Formula & Space group & Case & Theory & Theoretical E$_{g}$ [eV] \\
\hline
AuCa$_{2}$LiO$_{4}$ & P4/mmm & - & HSE06 hybrid DFT & 3.23 \\
Sr10Cu2S7 & P-3m1 & no spin & r2SCAN meta-GGA & 0.00 \\